At the rigid-ion Morse (force field) level, ordered Mg$_{0.5}$Zn$_{0.5}$Al$_2$O$_4$ (space group F-43m) (+2.25% (001) biaxial strain) shows a strain energy E$_s$ of 5.935 meV/atom and a half-trace of the in-plane stress tensor (compression negative) of 4.398 GPa.